compound, space group, case, functional, remark, result, observed
VFe8, No. 139, +0.75% biaxial strain parallel to (001), PBEsol+DMFT, -, long-time d-shell moment in the paramagnet (maximum over sites) 1.687 μ_B; maximum equal-time d-shell moment 2.294 μ_B, -
GaAl4BAs6, P3m1, -, hybrid DFT (HSE06), -, theoretical min. direct gap 0.911 eV, -
rutile SnO2, -, "+0.75% shear, axes [110] and [001]", hybrid DFT (HSE06), -, nearest-neighbor distance averaged over all atoms 2.059 Å; shortest Sn–neighbor distance in the first coordination shell 2.058 Å; maximum first-shell bond length around tin 2.067 Å, -
CuBr2, No. 122, -, GAM, -, density of electronic states g(E) within roughly 0.2 eV on either side of the Fermi level 1.670 states/eV per atom, -
GeBi2Sb2Te7, No. 164, -, LDA (VWN), -, theoretical bandgap 0.35 eV, -
MoSnTe4, No. 36, in the unit cell of ZrSnTe4, mBEEF, -, theoretical bandgap 0.00 eV, -
GeO2, Fm-3m, -, RPA@r2SCAN, -, formation enthalpy -1.10 eV/atom, GeO2 (phase not stated): formation enthalpy -131.7 kcal/mol (298 K)
Ru6HfGe4, No. 187, -, vdW-DF2, -, density of electronic states g(E) within roughly 0.4 eV on either side of the Fermi level 1.107 states/eV per atom, -
Si4CSn2Ge, No. 1, "Cm ordering, 100% unlike pairs", DFT (r2SCAN), -, volume per atom 20.8 A^3/atom, -
C3I3Sb3, No. 167, pressurized to 3 GPa, DD-r2SCANH, -, theoretical bandgap 1.41 eV, -
HgZnTe2, P63mc, -, Stillinger-Weber (force field), -, volume per atom 30.9 A^3/atom, -
Na2TeF6, No. 162, "P-31m ordering, 33% unlike pairs", DFT (PBEsol), doubtful, hole effective mass mh* harmonically averaged over directions 5.862 m₀, -
Ba3Sc2Cu2O5S2, I4/mmm, -0.5% biaxial strain in the (110) plane, MACE-MPA-0 (machine-learned potential), -, ΔE vs. the undeformed cell 0.427 meV/atom; mean in-plane stress σ∥ (positive = tensile) -0.800 GPa, -
Mg2Pt9Ni, No. 123, -, TM, -, volume per atom 14.6 A^3/atom, -
CdZn6Se7, R3m, -, DD-RSH-CAM, -, theoretical bandgap 2.21 eV, -
FeCoAl, No. 156, -, PET-OMat-S (machine-learned potential), -, volume per atom 11.5 A^3/atom, -
MgHg2S3, No. 9, -, DFT (r2SCAN), -, volume per atom 24.8 A^3/atom, -
ZrFe2In, P4/mmm, -, DFT (LDA), -, frequency of the lowest Γ-point optical mode (negative values denote imaginary frequencies) 133.3 cm⁻¹, -
CrPt4RhP, No. 123, -, PET-OMat-S (machine-learned potential), -, formation enthalpy -0.30 eV/atom, -
C5N4, No. 161, -, r2SCAN+D3(BJ), -, theoretical bandgap 6.12 eV, -
AgAu5In4Sb4, No. 2, pressurized to 6 GPa, PET-MAD-S 1.6 (machine-learned potential), -, volume per atom 22.3 A^3/atom, -
HfPdFeGa, No. 119, "+1.2% shear, axes [001] and [110]", DFT (PBEsol), -, density of electronic states g(E) within roughly 0.4 eV on either side of the Fermi level 0.586 states/eV per atom; maximum local spin moment 1.370 μ_B; ΔE vs. the undeformed cell 0.504 meV/atom; shearing stress (τ) 0.910 GPa, -
HfVS4, No. 164, -, r2SCAN+D3(BJ)-ATM, -, theoretical bandgap 0.00 eV, -
MgRuNi2C, No. 123, -, hybrid DFT (HSE06), -, volume per atom 11.4 A^3/atom, -
Sc2GaSb, No. 63, "-3.6% strain along the [001] axis, no transverse cell relaxation", HSEsol, -, theoretical bandgap 0.00 eV, -
LiAgCu4Ga2S8, Amm2, -, DFT (r2SCAN), -, cell parameter a 7.634 Å; b lattice parameter 7.656 Å; lattice parameter c 10.34 Å; theoretical density 4.205 g/cm³; nearest-neighbor distance averaged over all atoms 2.282 Å; shortest Cu–neighbor distance in the first coordination shell 2.260 Å, -
wurtzite CdO, -, Cmc21 symmetry before relaxation, DFT (r2SCAN), -, Debye temperature (elastic) 205.7 K, "CdO (NaCl structure, Fm-3m): Debye temperature 255 K (diffraction, neutral-atom scattering factors, X-ray Debye-Waller factors)"
AgCu7, No. 225, -, MACE-MPA-0 (machine-learned potential), without LO-TO splitting, highest phonon wavenumber at q = 0 (without LO–TO splitting) 244 cm⁻¹, -
Mg6SnAl, No. 123, +0.5% biaxial strain parallel to (100), vdW-DF2, -, volume per atom 22.9 A^3/atom, -
Ag2ZnGeTe4, No. 121, -, hybrid DFT (HSE06), doubtful, theoretical min. direct gap 0.315 eV, -
Nb2MoO6, No. 162, -, DFT (r2SCAN), -, density of electronic states g(E) within roughly 0.2 eV on either side of the Fermi level 0.703 states/eV per atom, -
ordered SnS1.5Se0.25Te0.25, No. 160, -, DFT (LDA), doubtful: the gap is so narrow that the bands may be inverted, conduction-band effective mass 0.41 m₀, -